Computed values

r2SCAN ΔSCF gives a lanthanum vacancy defect complexed with interstitial hydrogen in hexagonal La$_{2}$O$_{3}$ (No. 164) (charge -2, atom: O with 3 La at 2.29 to 2.33 Å, 2.5 Å from the defect) (remark: such values missed their lab check) an O 1s XPS chemical shift vs. the equivalent site in the defect-free crystal of -0.61 eV, an O 1s core-level shift with respect to the site-averaged pristine bulk value of -0.48 eV, an O 1s BE shift due to initial-state effects, relative to the same lattice site in the pristine bulk of -0.56 eV and a final-state contribution to the O 1s core-level shift relative to the same site in the perfect crystal of -0.05 eV.
HSE06 on r2SCAN geometries predicts that an H atom (neighbours Zn at 1.67 Å (which has 3 O), Ga at 2.07 Å (5 O), In at 2.26 Å (4 O); nearest O at 2.46 and 2.69 Å) at an O vacancy holding one H (charge -1; as H on metal; the missing O was bonded to 2 In, 1 Ga and 1 Zn; nearest metals Zn at 1.6 Å, Ga at 2.2 Å, In at 2.4 Å, Ga at 3.1 Å and In at 3.3 Å) in amorphous form of InGaZnO$_{4}$ (remark: such values missed their lab check, which had only other elements; a learned potential made the glass; metals trap two of the electrons, and in HSE06 such forms are almost never as stable as charge +1) has a ²H quadrupole coupling constant C_Q of 0.053 MHz and an electric field gradient asymmetry parameter of 0.46.
ωB97X-D3(BJ) predicts that gaseous tBuCl⁻ (doublet, in loosely held pieces, anion of: tert-butyl chloride) has a Hirshfeld charge on Cl of -0.81 e and a Hirshfeld spin population ρ$_{spin}$(Cl) of 0.01.
ωB97M-V//r2SCAN+rVV10 gives the reaction NH3(g) → NH2* + H* (dissociative adsorption; NH2 goes to the Ga atom and H to the N atom) at two top atoms that surface each other across a trough (bare Ga and bare N) on clean (10-10) surface of GaN (surface supercell of 1.32 nm²) (remark: r2SCAN+rVV10 missed its lab check on barriers) a surface reaction barrier from the adsorbed reactant, E$_{act}$ of 0.29 eV, a relative energy of the transition state (zero = separated reactants) of -1.33 eV and a reverse reaction barrier of 0.38 eV.
r2SCAN+rVV10 predicts that one Bi atom on suspended single-layer 1T-ZrS$_{2}$ with a closest-spaced pair of V_S, one per face (transition-state structure for through-plane migration across the sheet) (remark: the spin state depends on the k-mesh) has a Hirshfeld-partitioned spin magnetization on Bi of 0.01 μ_B and a net magnetic moment (spin) of 1 μ_B.
LAK + defect scattering theory gives a substitutional silicon impurity at the aluminum site in Ni$_{2}$Al$_{3}$ (No. 164) (2d Wyckoff site of Al) (remark: not checked against measurements) a Δρ$_{0}$,avg/c in the dilute limit of 1.63 μΩ cm per at.%.
r2SCAN+rVV10 gives one K atom on suspended single-layer 1T-PtS$_{2}$ with a closest-spaced pair of V_S, one per face (adsorption geometry, 46-atom sheet under periodic boundary conditions) an absolute HOMO level on the vacuum scale, atom side of -4.69 eV and a LUMO energy relative to the vacuum level on the atom's side of -4.12 eV.
harmonic transition-state theory on r2SCAN+rVV10//rev-vdW-DF2 gives CH$_{3}$CHO* ⟶ CH$_{3}$CO* + H* at the Si-terminated (011) facet of IrSi (lattice constants b < a < c) (remark: the same calculation in rev-vdW-DF2 missed its lab check on barriers) a base-10 logarithm of the forward reaction rate constant in s⁻¹ at 200 °C of 7.9, a base-10 logarithm of the forward reaction rate constant in s⁻¹ at 300 °C of 8.8, a base-10 logarithm of the forward reaction rate constant in s⁻¹ at 400 °C of 9.4, a log10 of the reverse rate constant in s⁻¹ at 300 °C, per site at unit coverages of 5.4 and a base-10 logarithm of the reactive sticking coefficient at 300 °C of 0.0.
ωB97M-V//r2SCAN+rVV10 predicts that AlMe2Cl adsorbed on Ge(100)-(2×1), with one OH and one H on each dimer, and every OH on the same side of the row (molecularly adsorbed at 0.78 per nm²) (remark: not checked against measurements; counts from the monomer, though the vapour can be largely dimers) has an adsorbate binding energy E$_{b}$ (more negative = stronger binding) of -1.95 eV.
r2SCAN ΔSCF on r2SCAN+rVV10 geometries gives an N atom (bonded to 2 C and Si, and to Al of the surface) of intact adsorbed SiH3(NiPr2) on clean (0001)-oriented α-Al$_{2}$O$_{3}$ surface (surface coverage 0.73 nm⁻²) (remark: its lab check passed, but had no case like this; at best metastable, as a reacted form is lower) an E$_{B}$(N 1s) (adsorbate-free surface E$_{vac}$ = 0, calibrated to one experimental line) of 404.59 eV.
DFT-LDA predicts that monoclinic Hf$_{0.5}$Zr$_{0.5}$O$_{2}$, space group P21/c, anion-doped with nitrogen (6.25% of anion sites) and containing 3.12% compensating oxygen vacancies (stress-free, Hf$_{16}$Zr$_{16}$O$_{58}$N$_{4}$ SQS supercell, one configuration) (remark: not checked against measurements) has a mean electronic dielectric constant of 5.29.
transition-state theory with Eckart tunneling on PBE0-D3(BJ)//ωB97X-D3(BJ) predicts that the gas-phase abstraction Cu(iPr-amd) + CH3 → Cu(CH3CH(CH3)NC(CH3)NC(CH3)CH3) + CH4 (iPr-amd: N,N'-diisopropylacetamidinate) (remark: not checked against measurements; overstated, as the saddle lies below the reactants) has a log10 k at 100 °C (high-pressure limit, k in cm³ molecule⁻¹ s⁻¹) of -9.2, a log10 k at 200 °C (high-pressure limit, k in cm³ molecule⁻¹ s⁻¹) of -9.2, a log10 k at 300 °C (high-pressure limit, k in cm³ molecule⁻¹ s⁻¹) of -9.3 and a log10 k at 400 °C (high-pressure limit, k in cm³ molecule⁻¹ s⁻¹) of -9.6.
PBEsol ΔSCF on r2SCAN+rVV10 geometries gives an N atom (bonded to 2 C and Sn) of intact adsorbed Sn(NMe2)4 on pristine NiAl (110) facet (surface coverage 1.08 nm⁻²) (remark: its lab check passed, but had no case like this; partly dissociated, with a bond stretched by over 18%; the hole is probably overscreened in this small cell; a charge-transfer final state, so the main line may lie higher) a binding energy of the N 1s photoemission line (zero at the Fermi level, calibrated using one measured line) of 398.24 eV.
HSE06 on r2SCAN+rVV10 geometries predicts that the antipolar Pbca phase of HfO$_{2}$ (in-plane lattice fixed to the polar phase's (101) plane at -2% biaxial strain, most stable orientation of this phase) (remark: not checked against measurements) has an offset of the highest occupied level from that of the polar Pca2_1 film, aligned at the anions of -0.10 eV and a conduction band minimum relative to that of the polar Pca21 film (aligned at the anions) of -0.19 eV.
RPBE gives L12 Cu$_{3}$Au (remark: not checked against measurements) a ρλ at constant λ of 9.33 ×10⁻¹⁶ Ω m².
r2SCAN+rVV10 predicts that a freestanding ZrO$_{2}$ membrane with (100) faces and 8 cation layers, derived from the tetragonal P42/nmc polymorph ((a, b, c) = (3.6, 3.6, 5.2) Å for indexing, bare slab in a (1 × 2) simulation cell) (remark: not checked against measurements; it may have no barrier to the lower form; only metastable) has an average bond length of 2-fold coordinated O at the surface with the lower vacuum level of 2.04 angstrom, a mean Bader partial charge of O with cation coordination number 2 at the lower-vacuum-level termination of -1.25 e, an average bond length of 3-fold coordinated O at the surface with the lower vacuum level of 2.16 angstrom and a mean Bader partial charge of O with cation coordination number 3 at the lower-vacuum-level termination of -1.32 e.
r2SCAN-D4/SMD//B3LYP-D4 with no outer waters predicts that the ligand exchange reaction [Ru(H$_{2}$O)$_{6}$]³⁺ + CN⁻ → [Ru(CN)(H$_{2}$O)$_{5}$]²⁺ + H$_{2}$O in water (ligand, in any protonation state: cyanide) (remark: the same calculation in ωB97M-V/SMD missed its lab check; the method's mean absolute error on like measurements is 8.8 log units) has a log10 of the association constant at 25 °C of 31.4.
transition-state theory on optB88-vdW//r2SCAN+rVV10 (no better than guessing on published processes) gives the initial uptake of MoCl5 after the inhibitor ethanol (100 Pa; a layer with a one-molecule gap in each cell wherever it stays) on Mo(110) (bare) vs. AlN(0001) (top Al atoms: 75% NH$_{2}$, 25% NH$_{3}$) (P$_{prec}$ = 10 Pa) (remark: r2SCAN+rVV10 missed its lab check on sticking probabilities; first steps on ideal surfaces, not a film's selectivity; this approach missed its lab check on selectivity; uptake on AlN may be too low; uptake on Mo(110) is rough) a base-10 logarithm of the uptake rate on Mo(110) relative to AlN at 250 °C of 2.9, a base-10 logarithm of the uptake rate on Mo(110) relative to AlN at 400 °C of 3.4 and a base-10 logarithm of the uptake rate on Mo(110) relative to AlN at 550 °C of 3.6.
B2GP-PLYP-D3(BJ)//ωB97X-D3(BJ) gives electron-impact ion-pair formation from gas-phase FeOF$_{2}$ giving FeF$_{2}$⁺ and O⁻ (remark: not checked against measurements; the double hybrid and the other functionals disagree; spin-contaminated; an electronic state is unsure) a reaction threshold energy from thermochemistry at 0 K of 10.47 eV.
PBEsol on r2SCAN geometries gives an interstitial Rh in 42% H a-SiC:H (average of the lowest-energy sites of the cells) (remark: not checked against measurements; the glass is a bond-switching model; charge or spin leaves the guest in some cells) a (+/0) level relative to the valence band maximum of 0.89 eV and a (0/−) level relative to the valence band maximum of 1.15 eV.
r2SCAN+rVV10 predicts that a short-circuited Pt(001)/PbTiO$_{3}$(001)/Pt(001) capacitor with a tetragonal P4mm film (16 cation planes thick, ending in TiO2 below and PbO above, fcc Pt strained to fit the film, abrupt single-domain model, polarized away from the top interface, planes counted from the interface that the polarization points away from) (remark: not checked against measurements) has an out-of-plane component of the cation–anion relative polar displacement for cation layer 1 of 0.41 angstrom, an out-of-plane component of the cation–anion relative polar displacement for cation layer 2 of 0.25 angstrom, an out-of-plane component of the cation–anion relative polar displacement for cation layer 3 of 0.34 angstrom, an out-of-plane component of the cation–anion relative polar displacement for cation layer 4 of 0.27 angstrom, an out-of-plane component of the cation–anion relative polar displacement for cation layer 5 of 0.34 angstrom and an out-of-plane component of the cation–anion relative polar displacement for cation layer 6 of 0.27 angstrom.
PBE0-D3(BJ) on r2SCAN+rVV10 geometries predicts that the reaction Si-C + HF → Si-F + H-C of one molecule with one Si-C bond in amorphous SiOCN with 11% H (modelled as Si40O40N18C10H14) (at one 1.98 Å bond picked for a low transition state, with the attacked Si bonded to 2 O, 1 N and 1 C, and the leaving C to 2 H and 2 Si at angles of 97°, 109° and 140° to the bond) (remark: the same calculation in r2SCAN+rVV10 missed its lab check on reaction energies; the glass is a bond-switching model) has a reaction energy ΔE referenced to the isolated molecule and the bare glass, negative if favorable of -3.49 eV.
r2SCAN + a Boltzmann size-effect model gives Ru2NbAl (Fm-3m) ((110) top surface, current in that plane and perpendicular to [1-10], single crystal with fully diffuse surfaces) (remark: not checked against measurements; its bulk resistivity comes from a calculation that missed its lab check; it has a gap in HSE06, so may be no metal) a thin-film resistivity at 295 K and 5 nm thickness of 165 μΩ cm, a thin-film resistivity at 295 K and 10 nm thickness of 113 μΩ cm and a thin-film resistivity at 295 K and 20 nm thickness of 83.7 μΩ cm.
r2SCAN+rVV10 predicts that the reaction C-H* + RuO4 → C-(RuO4·H)* at a full inhibitor layer of HCOOH (bound by HCOOH + OH* → CHO2* + H2O; 1.4 per nm²) on methylated amorphous SiO2 (a model of SiOCH), with 2.8 Si-CH3 and 1.4 OH per nm² (1.45 nm² cell) (remark: one patch of a glass that a learned potential made; the slab may have a lower form) has a QTAIM charge of the reacting C atom at the transition state of -0.84 e and a QTAIM charge of the reacting H atom at the transition state of 0.45 e.
DFT (r2SCAN) predicts that Ir self-diffusion along the Σ5 (001) twist grain boundary in fcc Ir (remark: this method missed its lab check; may depend on the cell's width) has an Ir self-interstitial migration energy along [310] of 0.87 eV and an Ir self-interstitial migration energy along [-130] of 0.87 eV.
PBE0-D3(BJ)//ωB97X-D3(BJ) gives the reactant complex of the gas-phase oxidative addition Mo(CH2CHCH2)Cp(CO) + HI → MoH(CH2CHCH2)CpI(CO) (S = 0) (remark: not checked against measurements) a H − H(separated reactants) at 298 K of -80.8 kJ/mol.
optB88-vdW//r2SCAN+rVV10 predicts that the reaction Ru(EtCp)2 → C14H17Ru* + H* (by C-H scission; Ru(EtCp)2 = bis(ethylcyclopentadienyl)ruthenium) at a full inhibitor layer of methanethiol (bound by MeSH → CH3S* + ½ H2; 6.1 per nm²) on bare (111) face of copper (supercell area of 1.48 nm²) (remark: not checked against measurements; a surface atom is drawn up, over an unknown barrier) has an energy change of reaction from isolated reactants to adsorbed products of 0.52 eV.
DFT (PBEsol) gives a lone Ru adatom on the Pb-alloyed Mo(110) surface, with Pb in 25% of top-layer sites (remark: the same calculation in r2SCAN+rVV10 missed its lab check on metal adatoms; the adatom is metastable, as it's lower once it enters or rearranges the surface; the added element's arrangement is assumed) an adatom binding energy relative to the free atom (negative = bound) of -6.321 eV.
hybrid DFT (HSE06) predicts that Zn on Si's site in zinc-blende SiGe (F-43m) (an ordered alloy, in its lowest form at each charge) (remark: a charge isn't stable at this strain; not checked against measurements) has a change in defect formation energy at +2% biaxial strain in the (001) plane, most favorable orientation, charge state 0 of -138 meV.
transition-state theory on rev-vdW-DF2//r2SCAN+rVV10 predicts that the reaction MoCl5 → MoCl4* + Cl* at a full inhibitor layer of acetic acid (bound by AcOH → C2H3O2* + H*; 3.2 per nm²) on clean (001) surface of C54-TiSi$_{2}$ (1.57 nm² periodic slab, gas held at 10 Pa) (remark: not checked against measurements; an unconfirmed saddle; other bonds change too; the slab has a lower form; with estimated vibrations) has a log10(k$_{rev}$/s⁻¹) at 400 °C of 0.0.
r2SCAN+rVV10//rev-vdW-DF2 gives the reaction Cu(hfac)2(g) + 2 Al(CH3CH(CH2)CH3)3(g) → CuAl2(s) + 3/2 CF3CHCHC(CF3)O(g) + 6 CH3C(CH2)CH3(g) + HCHO(g) + 3/2 CO(g) + 3 HF(g) (hfac: hexafluoroacetylacetonate) (remark: this method missed its lab check, putting depositions too far uphill) a ΔE$_{el}$ for the reaction of 5.06 eV, a thermodynamic driving force as ΔG of reaction at 200 °C, each gas at 1 bar of -3.44 eV, a thermodynamic driving force as ΔG of reaction at 300 °C, each gas at 1 bar of -5.07 eV and a thermodynamic driving force as ΔG of reaction at 400 °C, each gas at 1 bar of -6.68 eV.
DFT (r2SCAN) gives eta2-CuAl (remark: not checked against measurements) an electron-phonon interaction constant lambda of 0.206, a λ$_{tr}$,xx (along a) of 0.197, a yy component of the transport electron-phonon coupling constant λ$_{tr}$ (along b) of 0.194, a zz transport e-ph coupling constant λ$_{tr}$ of 0.216 and a logarithmic mean phonon energy, ω$_{log}$ of 22.7 meV.